Calculated properties

one P atom filling a single Ir vacancy 0.8 Å beneath the Si-terminated (011) facet of IrSi, c > a > b cell setting, P does not stay on the site when relaxed by rev-vdW-DF2 (remark: metastable, as the impurity lies lower away from the site) => height of P above the clean surface's top atoms 0.22 Å, displacement of P from the lattice site 1.32 Å, distance from P to the nearest Ir 2.33 Å, distance from P to the nearest Si 2.42 Å, Bader charge of P -0.35 e, largest displacement of a host atom 0.54 Å
amorphous InGaZnO_x (In/Ga/Zn molar ratio 2/1/1), O atom (of a hydroxyl; neighbours Ga at 1.89 Å (which has 4 O), Zn at 2.04 Å (5 O); H at 1.005 Å; 1.0 Å from the defect) at interstitial H (charge +1; as a hydroxyl; nearest metals Zn at 2.3 Å, Ga at 2.4 Å, Zn at 2.9 Å, Zn at 3.0 Å and In at 3.0 Å), convolved with a 1 eV broadening function, energies calibrated on the observed peak of ZnO by r²SCAN with half a core hole (remark: not checked against measurements; a learned potential made the glass; the structure isn't a minimum in HSE06) => peak cross-section of the O K-edge absorption (1st of 2 peaks) 0.80 Mb, peak cross-section of the O K-edge absorption (2nd of 2 peaks) 1.28 Mb
(001)-cut slab of alpha-PbO$_{2}$-type TiO$_{2}$ (Pbcn) with 7 cationic layers and vacuum on both sides, hkl relative to a 4.5 Å × 5.5 Å × 4.9 Å cell, unpassivated by r²SCAN on r²SCAN+rVV10 geometries (remark: not checked against measurements) => surface energy (mean of both faces) 1.3 J/m2, magnitude of the difference between its faces' vacuum levels 0.00 eV
the gas-phase dissociative electron attachment e⁻ + GaS → Ga + S⁻ by CCSD(T)//ωB97X-D3(BJ) (remark: not checked against measurements) => thermochemical threshold energy at 0 K 1.49 eV
chlorine-terminated Ge(110) surface, neutral Si atom on Ge's site, periodic surface cell, 1.36 nm² by rev-vdW-DF2//r²SCAN+rVV10 (remark: r2SCAN+rVV10 missed its lab check; includes the strain of a crowded layer) => segregation energy from the sixth atomic layer to the top atomic layer (negative if favourable) -0.42 eV, segregation energy from the sixth atomic layer to the second atomic layer (negative if favourable) -0.16 eV, segregation energy from the sixth atomic layer to the third atomic layer (negative if favourable) 0.00 eV, segregation energy from the sixth atomic layer to the fourth atomic layer (negative if favourable) 0.00 eV
Sn(NMe2)4 adsorbed on bare TiN(100), coverage 0.86 per nm², reacted: split into SnC6H18N3 (on Ti) and C2H6N (on Ti), 1 Sn-N bond opened by r²SCAN+rVV10 (remark: this method missed its lab check; other products may be lower) => reactive adsorption energy from the gas (negative if exothermic) -4.68 eV
gas-phase electron-impact dissociative ionization e + PtCl4 → PtCl3⁺ + Cl + 2e by r²SCAN-D4//ωB97X-D3(BJ) (remark: not checked against measurements) => thermochemical threshold energy at 0 K 11.90 eV
SiH$_{3}$Br(ads) on Si-terminated TiSi$_{2}$(111), C54 phase by rev-vdW-DF2 (remark: this method missed its lab check; a pose with a barely broken bond is lower; some starts fell apart, so it may be short-lived) => adsorption energy (negative if bound) -0.32 eV, formation energy (against SiH4(g), HBr(g) and H2(g)) -1.05 eV
second intermediate in the aqueous oxidation of the In-P bond of In(OH)2(H2O)-PH2 (a cluster model of InP) by H2O2, 3 further explicit waters, etchant at 1 mol/L, multistep oxidation; at this point: with the bond whole and no new group other than water on the metal after the oxidant has split by B3LYP-D4/C-PCM => In-P distance (bond to the leaving group) 2.557 Å
gas-phase dissociation SiH(OMe)2 → SiH(OMe) + OCH3 by r²SCAN-D4//ωB97X-D3(BJ) (remark: not checked against measurements) => bond dissociation energy at 0 K 3.41 eV
the reaction HCOOH* + Cl* → HCOO* + HCl* on W(110) by harmonic transition-state theory on rev-vdW-DF2 (remark: this method missed its lab check on barriers; a lower path, on which other bonds change too, may exist) => log10 of the forward rate constant in s⁻¹ (200 °C, per site at unit coverages) -0.9, log10 of the forward rate constant in s⁻¹ (300 °C, per site at unit coverages) 1.7, log10 of the forward rate constant in s⁻¹ (400 °C, per site at unit coverages) 3.5, log10 of the backward rate constant in s⁻¹ (300 °C, per site at unit coverages) 10.4
SiH$_{2}$Cl$_{2}$(a) → SiHCl$_{2}$(a) + H(a) on the Rh(211) facet by r²SCAN+rVV10//rev-vdW-DF2 (remark: not checked against measurements; the slab's lower magnetic state isn't used) => reaction energy (each species adsorbed separately) -1.97 eV
Ru (0001), bare, reaction [C3H7O]* + Hf(NMe2)4 → NMe2* + [C3H7O]Hf(NMe2)3 (Hf(NMe2)4 = tetrakis(dimethylamido)hafnium) at a full inhibitor layer of isopropanol (bound by iPrOH → C3H7O* + ½ H2; 3.8 per nm²), simulation cell cross-section 1.57 nm² by rev-vdW-DF2//r²SCAN+rVV10 (remark: not checked against measurements) => reaction energy (from the separated reactants to the adsorbed products) -0.49 eV
gaseous In(PH3), name: (phosphine)indium by ωB97X-D3(BJ) => zero-point energy 0.690 eV, lowest harmonic wavenumber 133 cm-1, highest harmonic wavenumber 2483 cm-1
interstitial molecular O$_{2}$ in amorphous gallium zinc oxide (Ga:Zn = 1:5), cavity-adjacent position occupied in the 0 charge state by spin-triplet O$_{2}$, with a 2.46 Å Zn–O bond and the second O uncoordinated by metal by HSE06 (relaxed in HSE06) (remark: a learned potential made the glass; not checked against measurements, and a related check on crystals missed; one site in one model; includes a lasting rearrangement of the glass) => transition level below conduction band (0/-2) 0.72 eV, transition level below conduction band (0/-1) 1.00 eV, transition level below conduction band (-1/-2) 0.44 eV
Al(CH$_{3}$)$_{2}$I* → Al(CH$_{3}$)$_{2}$* + I* on the Al-terminated Al$_{3}$Ta(110) surface by rev-vdW-DF2 => Al-I distance in the transition state (breaking bond) 3.44 Å, magnitude of the transition state's imaginary frequency (rigid slab) 26 cm-1, net Bader charge on the adsorbate in the transition state -0.97 e, zero-point correction to the forward barrier 0.00 eV